compound  symmetry  system  method  remark  result
monoclinic Mo2Ir3Pt3  Pm  -  DFT (r2SCAN)  -  average distance d_avg from Ir to the 12 nearest atoms 2.760 Å; average distance d_avg from Pt to the 12 nearest atoms 2.764 Å
hexagonal CaYPd4Al2(11-20) slab  P-6m2  4.3 Å thick  mBEEF  doubtful  average DOS within approximately ±0.2 eV of the Fermi level 0.557 states/eV per atom
orthorhombic ordered In0.4Ga0.6As0.4Sb0.6(010) slab  Imm2  8.6 Å thick  hybrid DFT (HSE06)  -  ionisation energy 4.8 eV
rhombohedral CoNi4  R-3m  -  DFT (PBEsol)  -  lowest zone-centre optic mode frequency (negative when imaginary) 93.51 1/cm